Simulation summary

At the r2SCAN level, ordered Ba0.5Ca0.5S (Fd-3m, No. 227) shows a magnetization M of 0.00 μ_B/atom.

At the r2SCAN level, HfRhAs (Pnma) shows a magnetization M of 0.00 μ_B/atom.

At the r²SCAN+rVV10 level, RuNF2 (Pmma, No. 51) shows a magnetization M of 0.00 μ_B/atom.

At the r2SCAN level, Th2Mn3Co (P63/mmc) shows a magnetization M of 0.00 μ_B/atom.

At the r2SCAN level, In2IrO5 (Cc) (remark: the magnetic order is undecided) shows a magnetization M of 0.04 μ_B/atom.

At the r2SCAN level, Fe3TiN4 (I-42m) shows a magnetization M of 0.00 μ_B/atom.

At the r2SCAN level, LiMn5Te6 (P-31m, No. 162) shows a magnetization M of 0.37 μ_B/atom.

At the r2SCAN level, BeH2 (Pnma, No. 62) shows a magnetization M of 0.00 μ_B/atom.

At the r²SCAN+rVV10 level, AuAlWO6 (C2/m, No. 12) shows a magnetization M of 0.00 μ_B/atom.

At the r²SCAN+U level, FeVF7 (Imma, No. 74) shows a magnetization M of 0.00 μ_B/atom.

According to r2SCAN, Fe2PdAs2 (I4/mmm, No. 139) (remark: the magnetic order is undecided) has a magnetization M of 0.82 μ_B/atom.

At the r2SCAN level, Ge3Se4 (P-1) shows a magnetization M of 0.00 μ_B/atom.

According to r2SCAN, Ni2RhIn3 (Cmmm, No. 65) has a magnetization M of 0.00 μ_B/atom.

At the r2SCAN level, Ca4P2Se (Cmcm, No. 63) shows a magnetization M of 0.00 μ_B/atom.

At the r²SCAN+U level, Ni6FeO7 (Amm2, No. 38) shows a magnetization M of 0.00 μ_B/atom.

According to r²SCAN+rVV10, Ag2S2O5 (Imm2, No. 44) has a magnetization M of 0.00 μ_B/atom.

According to r²SCAN+U, ordered Ga0.5Al1.5O3 (P321, No. 150) has a magnetization M of 0.00 μ_B/atom.

According to r²SCAN+rVV10, ZrMo2O7 (C2/c, No. 15) (remark: the magnetic order is undecided) has a magnetization M of 0.00 μ_B/atom.

According to r2SCAN, BaPdAl2O5 (C2, No. 5) has a magnetization M of 0.00 μ_B/atom.

According to HSE06, Ca2Os2O7 (Fd-3m) has a magnetization M of 0.00 μ_B/atom.

According to r²SCAN+rVV10, CuRu2OI6 (P2/c, No. 13) (remark: the magnetic order is undecided) has a magnetization M of 0.08 μ_B/atom.

According to r2SCAN, Li2Cu2O3 (Cmcm) (remark: the magnetic order is undecided) has a magnetization M of 0.19 μ_B/atom.

At the r²SCAN+U level, Li4Pb3Ni3Nb2O16 (Cm, No. 8) (remark: the magnetic order is undecided) shows a magnetization M of 0.07 μ_B/atom.

According to r²SCAN+rVV10, CsVSe2 (I4122, No. 98) (remark: the magnetic order is undecided) has a magnetization M of 0.50 μ_B/atom.

At the rev-vdW-DF2 level, S (P21, No. 4) shows a magnetization M of 0.00 μ_B/atom.

According to r²SCAN+rVV10, BaZnTi2N4 (Pc, No. 7) has a magnetization M of 0.00 μ_B/atom.

According to PBEsol, Mg2Pd2H (Cmce) has a magnetization M of 0.00 μ_B/atom.

At the r²SCAN+U level, CdGaMoO4 (R3m, No. 160) (remark: the magnetic order is undecided) shows a magnetization M of 0.43 μ_B/atom.

At the r2SCAN level, Mg2Nb2MnIr3 (Pn-3m, No. 224) (remark: the magnetic order is undecided) shows a magnetization M of 0.05 μ_B/atom.

At the r2SCAN level, V4CoC4 (I4/mmm, No. 139) shows a magnetization M of 0.16 μ_B/atom.

At the r²SCAN+rVV10 level, Te2S (Fdd2, No. 43) shows a magnetization M of 0.00 μ_B/atom.

At the r²SCAN+U+rVV10 level, FeWBr3Cl3 (Pmma, No. 51) shows a magnetization M of 0.00 μ_B/atom.